Computed values

| Crystal | Symmetry | Case | Theory | Remark | Result |
|---|---|---|---|---|---|
| OH-terminated m-HfO₂(1̄11) (terminal OH: 2.3 nm⁻², bridging OH: 2.3 nm⁻²) | - | C atom (in C16H41HfN4; bonded to 3 H and C; one of 8 alike) of reacted Hf(NEt2)4 (turned into C16H41HfN4 (with H from the slab, on O)), coverage = 0.57/nm2 | HSE06 ΔSCF on r2SCAN+rVV10 geometries | its lab check passed, but had no case like this; other products may be lower | E_B(C 1s) (adsorbate-free surface E_vac = 0, calibrated to one experimental line) 289.37 eV |
| S-doped SiGe (F-43m, 6.25% of Ge sites substituted, 1.5×10²¹ cm⁻³) | - | ordered-alloy model without spin-orbit coupling, periodic arrangement of neutral dopant atoms, undoped bulk r2SCAN cell dimensions | HSE06 on r2SCAN geometries | not checked against measurements; its carriers are neither clearly free nor bound | calculated average energy of the dopant-induced band in the gap above E_v 0.94 eV; calculated lower edge of the in-gap impurity band relative to the VBM 0.53 eV; calculated in-gap impurity band maximum above the valence band edge 1.28 eV; filling fraction of the dopant-induced band in the gap 100 %; S-projected weight of the in-gap impurity band 12 %; percentage of the dopant-induced band in the gap residing on the atoms next to sulfur 32 % |
| Si | Fd-3m | interstitial Ar at the Lomer edge dislocation, Burgers vector 1/2⟨110⟩, line along ⟨110⟩, glide plane (001), core structure: 5/7 ring, one defect per 15.4 Å of line | DFT-r2SCAN | this method missed its lab check; the crystal between the cell's cores is strongly sheared | segregation energy to the dislocation for charge state 0, sign chosen so that positive means attraction 3.90 eV |
| hydroxylated α-cristobalite SiO₂(101) (single silanols, 4.9 OH/nm²) | - | band of the C-C stretch of CH bonded to two C and Mg (the lower in wavenumber of 2 such; one mode per cell) at the reacting site after the step O-SiMe3* + MgCp2 → O-Mg(C5H5)* + Si(C5H5)Me3 (earlier: SiMe3(NMe2) binds at O-H and loses NMe2 as HNMe2), 1.6 nm² per periodic cell | DFT-PBEsol | not checked against measurements; the product may have lower forms; rough, from few k-points | integrated IR absorption intensity per cell, summed over both in-plane polarisations 0.6 km/mol |